Simulation summary

crystal & symmetry & case & theory & remark & largest displacement of a host atom [Å] \\
\hline
hexagonal Zr$_{3}$Rh$_{2}$AuAl$_{3}$ & P$\bar{6}$2m & neutral interstitial N, 27-atom supercell & DFT-r2SCAN & - & 0.370 \\
rhombohedral Ta$_{2}$PdC & R$\bar{3}$m & neutral interstitial N, 28-atom supercell & DFT-r2SCAN & - & 0.213 \\
tetragonal Nb$_{7}$Ru & I4/mmm & neutral Nb-site vacancy (site 3 of 3), 32-atom supercell & DFT-r2SCAN & - & 0.178 \\
cubic Y$_{6}$In$_{2}$CO & Fm$\bar{3}$m & neutral native In interstitial, 30-atom supercell & DFT-r2SCAN & - & 1.217 \\
tetragonal Tl$_{2}$CrFeF$_{6}$ & I4/mmm & neutral interstitial Li, 30-atom supercell & DFT-PBEsol & - & 0.513 \\
Ir2BiO6 & P-31m & neutral Bi interstitial, 27-atom cell & DFT-r2SCAN & not the ground state & 0.655 \\
trigonal Na$_{3}$Ba$_{3}$PBi$_{2}$ & P31m & neutral native P interstitial, 27-atom supercell & DFT-r2SCAN & - & 0.433 \\
rhombohedral YScN$_{2}$ & R3m & neutral native N interstitial, 48-atom supercell & DFT-r2SCAN & - & 0.627 \\
hexagonal TaWSe$_{4}$ & P$\bar{6}$m2 & neutral native Se interstitial, 24-atom supercell & r2SCAN+rVV10 & doubtful: the cells may differ in a second way, such as a distortion that only some of them made, so their differences needn't come from the stated change & 1.091 \\
rhombohedral TiCrC & R3m & neutral native Cr interstitial, 36-atom supercell & DFT-r2SCAN & - & 0.334 \\
monoclinic ordered La$_{3}$AsSe$_{0.5}$S$_{1.5}$ & C2/m & neutral native S interstitial, 36-atom supercell & DFT-r2SCAN & - & 2.518 \\
Y2Ir4GeSi3 & P-4m2 & neutral B interstitial, 30-atom cell & DFT-r2SCAN & - & 0.359 \\
TaCo6Al & P-6m2 & neutral H interstitial, 24-atom cell & DFT-r2SCAN & - & 0.049 \\
Mg3Y3IrAgCu & P3 & neutral C interstitial, 27-atom cell & DFT-r2SCAN & - & 0.252 \\
CaAu2 & Imma & neutral H interstitial, 24-atom cell & DFT-r2SCAN & - & 0.203 \\
trigonal RbPbSbCl$_{6}$ & P312 & neutral interstitial O, 27-atom supercell & DFT-r2SCAN & - & 1.232 \\